First-principles data

additional copper atom in an amorphous Si-rich SiN:H matrix with 13 atomic percent hydrogen, charge state -1, EF at midgap, averaged over the lowest-energy site of each cell
functional: HSE06 on r²SCAN geometries
remark: not checked against measurements; the glass is a bond-switching model; the guest binds to a flaw of the glass in some cells
solution energy with a gas-phase Cu atom as reference: -1.15 eV

metal-insulator-metal stack (amorphous ZrO2, TiN(001) electrodes, O excess of 5.2 atoms/nm²), Ti atom (bonded to 2 O at 1.86 to 2.00 Å and 5 N at 2.10 to 2.42 Å; bonded to the added O; in the electrode's outer plane) at interstitial O (1.9 Å into the amorphous ZrO2 from the electrode's outer plane) in a stack
functional: PBEsol ΔSCF on r²SCAN geometries
remark: atoms' shifts narrowly missed their lab check; one small model of the interface; includes a wider rearrangement of the stack
Ti 2p core-level shift (CLS) referenced to the same atom in the defect-free cell: 0.25 eV
initial-state contribution to the Ti 2p core-level shift relative to the same atom without the defect: 0.31 eV
final-state contribution to the Ti 2p core-level shift relative to the same atom without the defect: -0.06 eV

NH2/NH-terminated amorphous Si3N4 (4.3 NH2/nm², 4.3 NH/nm²), reaction N-H* + Ru(EtCp)2 → N-Ru(EtCp)* + EtCpH (Ru(EtCp)2 = bis(ethylcyclopentadienyl)ruthenium) at a full inhibitor layer of benzotriazole (bound by benzotriazole + NH2* → C6H4N3* + NH3; 3.4 per nm²), less one molecule per cell,, cell footprint 1.16 nm²
functional: r²SCAN+rVV10
remark: not checked against measurements; its edge-sharing tetrahedra may be unusually reactive; one patch of a glass that a learned potential made; the slab has a lower form
ΔETS (vs. separated reactants): 1.93 eV
activation energy from the adsorbed state: 3.03 eV
ΔE‡ shift of the TS level by the inhibitor (inhibited − uninhibited, best site on each): 0.32 eV
reaction energy from the separated reactants to the adsorbed products: 1.05 eV
reaction energy from the separated reactants to the separated products: 1.94 eV

aqueous reaction HF + H4F2O3Si3 (SMILES F[Si]1(F)O[SiH2]O[SiH2]O1) → SiF3(OSiH2OSiH2OH), pure water as a continuum only, non-dissociated solutes at 1 mol/L
functional: r²SCAN-D4/SMD//B3LYP-D4
remark: checked against only a few measurements; the continuum hydrates HF too weakly
reaction Gibbs energy ΔrG at 25 °C: -16.9 kJ/mol

CuPd in Pm-3m, No. 221, (110) antiphase boundary, R = 1/2[1-11], after in-plane sliding away from the ideal structure
functional: r²SCAN
remark: this method missed its lab check
fault energy per unit area: 152 mJ/m²

Mg-doped wurtzite ZnS with Mg on 8.33% of cation sites, fully relaxed Zn44Mg4S48 supercell, one special quasi-random structure
functional: LDA
remark: not checked against measurements
piezoelectrically stiffened longitudinal sound velocity along the c axis: 6.13 km s⁻¹

otherwise H-covered Ge(001)-2×1, reaction SiH2(g) → SiH2* (addition to dangling bonds; the Si atom bridges the two sites) at the two atoms of one dimer (bare Ge and bare Ge), 2.56 nm² cell
functional: r²SCAN+rVV10
remark: this method missed its lab check on barriers; no saddle was found
activation barrier from the start of the path: 0.00 eV

C at the Mo/β-Si3N4 coincidence phase boundary, (110) plane of Mo against (0001) plane of β-Si3N4, solute on the most open Mo site, one per 1.05 nm², 15:2 cell match, 19.5° rotation, Si3N4 strain 3.6% and 1.5%
functional: r²SCAN
remark: not checked against measurements; an idealized interface, with no sites tried inside the Si3N4; the solute relaxes over 1 Å off that site
solute binding energy relative to an interstitial site in bulk Mo, negative if bound: -0.82 eV

MoOCl4 on H-covered Co(0001) (θ_H = 1 ML, fcc hollows), molecularly adsorbed at 1.19 per nm²
functional: vdW-DF2
remark: not checked against measurements
adsorption energy E_ads (negative = exothermic): -0.88 eV

the gas-phase reaction Zr(nBu)(NMe2)3 → ZrH(NMe2)3 + C4H8, C4H8: 1-butene
functional: PBE0-D3(BJ)
remark: not checked against measurements
enthalpy of activation at 298 K (one step): 126.2 kJ/mol
Δ‡S (one step, 298 K, 1 bar): -14 J/(mol K)

wolfram in Im-3m, No. 229, gallium on the tungsten sublattice at the γus configuration for (112) slip by 1/2[11-1]
functional: r²SCAN
Q_Bader(Ga), site nearest the fault plane: -0.17 e
d_min(Ga–X) at the site nearest the fault plane, X = any neighboring atom: 2.686 Å
gallium Bader net charge away from the fault (bulk-like site): -0.05 e
nearest-neighbor distance of Ga far from the fault: 2.766 Å
relaxation volume far from the fault: -1.3 Å^3

rutile TiO2, (001) film strained 50% of the way to the lattice of WO2, space group I-4, the ideal rutile cell's axes a ≤ b
functional: LDA
remark: the same calculation in PBEsol on the r2SCAN+rVV10 structure missed its lab check
ε∞,aa: 6.63
b-axis optical permittivity: 6.63
optical dielectric constant along the c axis: 8.59